PBEsol gives Li$_{2}$MnFeV$_{2}$O$_{8}$ in C2/m a highest phonon frequency at q = 0 for the cell used in the calculation of 816.5 cm^-1 and a largest on-site spin moment of 3.794 Bohr magnetons.
PBEsol predicts that a neutral Sc vacancy in ScTaO$_{4}$ in Cmmm (in-plane biaxial strain of -3%, (100)-oriented ({110} in the tetragonal setting), supercell size 24 atoms) has an average outward relaxation of the first-neighbor shell around the defect of 0.080 Å and a maximum atomic displacement in the host lattice of 0.821 Å.